## Sr2AlInBi4 (P4/mmm), 1 + 1 superlattice
PET-MAD-S 1.6 (machine-learned potential) results
compression modulus: 38 GPa

## dimolybdenum carbide (P-3m1, no. 164)
MACE-MPA-0 (machine-learned potential) results
compression modulus: 275 GPa
experimental value: Mo2C (phase not stated): bulk modulus 307 GPa

## ordered KAl0.5In0.5Sb (P21/m, no. 11), superlattice, 4/4 stacking
PET-OMAD-S (machine-learned potential) results
compression modulus: 22 GPa

## Na2RhSbSe4 (P21/m, no. 11), superlattice, 2/2 stacking
PET-OMat-S (machine-learned potential) results
compression modulus: 38 GPa